{"formula": "Sr(111) deposited on rock salt-structured VC(110)", "xc": "r2SCAN+rVV10", "interfacial distance [Å]": 2.11}
{"formula": "Tb on GaAs(001)", "xc": "r²SCAN", "interfacial energy σ [J m-2]": -3.97}